Calculated properties

Formula, Functional, Breaking Mo-C bond distance at the TS [Å], Modulus of the imaginary harmonic frequency of the transition structure on a rigid slab [cm⁻¹], net charge on the adsorbate at the saddle point (Bader partitioning) [e], ZPVE correction to the forward barrier height [eV]
reaction Mo(cyclo[CCHCHCHCH])CpCl2* → MoCpCl2* + cyclo[CCHCHCHCH]* on Mo(110), rev-vdW-DF2, 3.70, 67, -2.55, -0.02